Calculations on InZr6N4 (Cmcm) (face: (1 3 0), rich: N) with r²SCAN yield a surface formation energy of the most stable termination of the (130) facet at the upper limit of the nitrogen chemical potential of 1.45 J m⁻² and a work function Φ of the lowest-energy (130) surface termination at the N-rich limit of 3.23 eV.